Calculated properties

Within MACE-MPA-0 (machine-learned potential), TaNb7 (P4/mmm) is found to have a formation energy of 0.00 eV per atom. Within r²SCAN, KGaC2O6 (R-3) is found to have an electron effective mass m* of 1.01 m0. LiCo2Ge (Fm-3m) was studied in r²SCAN, where its e-ph coupling constant equals 0.112 and its electron mean free path at 300 K equals 22.43 nm. MgSc2GeO6 (R-3) (at the lattice parameters of MgY2GeO6) was studied in HSE, where its calculated Eg^dir equals 6.188 eV. NiWF6 (R-3) was studied in BEEF-vdW, where its magnetic moment per atom equals 0.00 Bohr magnetons per atom. γ-SrRh2As2 was studied in MS2, where its density of states N(E) averaged over approximately EF ± 0.2 eV equals 0.441 states/eV per atom. HfRuVSi2 (I-4m2) was studied in GGA-PBEsol, where its transverse sound velocity vt of the polycrystalline aggregate equals 1.799 km s⁻¹ and its ΘD (elastic) equals 246.7 K. MgZn3O4 (P-43m) (-1.5% strain applied along the [001] axis) was studied in GGA-PBEsol, where its average volume per atom equals 11.8 Å³/atom. LaScS2 (R3m) (at the lattice parameters of LaYS2) was studied in r²SCAN, where its average nearest-neighbor distance equals 2.770 angstrom and its ⟨dNN⟩ (Sc site, 6-fold coordination) equals 2.720 angstrom. BeO (F-43m) was studied in DD-r²SCANH, where its calculated band gap Eg equals 10.79 eV. Experimentally, BeO (P63mc) has a band gap of 10.4 eV. Within GGA-PBEsol, Sc2MnNi2Sn (P-3m1) is found to have a transverse sound velocity vt of the polycrystalline aggregate of 2.344 km s⁻¹ and a ΘD (elastic) of 312.8 K. Within r²SCAN, Ca5Te3SSe (Cm) is found to have a reciprocal of the direction-averaged inverse hole effective mass of 0.390 m0.